DFT results

LiMgGa2 (No. 10)
functional: DFT (PBEsol)
ΔH_f: -0.2 eV per atom

Pb2YTaS6 (C2/m)
functional: DFT (PBE)
ΔH_f: -1.0 eV per atom